Calculated properties

trigonal Ta₃V₂CN₄ (P3m1) was studied in r2SCAN+SOC, where its calculated band gap equals 0.00 eV. Within r2SCAN+rVV10, AgInSb (R3m) is found to have a DOS within ~0.2 eV of EF of 0.367 states/eV per atom and a mean Fermi velocity ⟨vF⟩ of 11.05 10⁵ m/s. C2H5NO2 (P1) (at 4 GPa) was studied in rVV10, where its enthalpy with the P31 phase taken as zero equals -1.99 meV atom⁻¹. rhombohedral AuZn₅Ga₄ (R3̄m) was studied in SevenNet-l3i5 (machine-learned potential), where its formation energy per atom equals 0.01 eV atom⁻¹.